DFT results

r²SCAN gives Al3AsSe3 [Cm] a mean atomic volume of 25 Å^3/atom.
r²SCAN gives the Ho-Fe-Al compound HoFe2Al [Pmma, #51] (remark: 4f levels left out) a theoretical band-gap energy of 0.0 eV.
Boltzmann equation in the hybrid HSE06 predicts that Y6C2O2N [C2/m, #12] (remark: without scattering by electrons; metallic, and in good metals electrons carry most of the heat; the lattice part leaves out scattering by electrons, so may be too high) has a max-to-min anisotropy ratio of the phonon thermal conductivity at 300 K from HSE06 BTE calculations of 1.38, a HSE06 Boltzmann-transport lattice thermal conductivity κ_l along the poorest-conducting direction at 300 K of 6.20 W/(m K) and a κ_l,avg (HSE06, T = 300 K) of 7.65 W/(m K).
HSE06+D3 gives K3Ca(HPO4)(PO4) [Cm] a theoretical band-gap energy of 7.0 eV.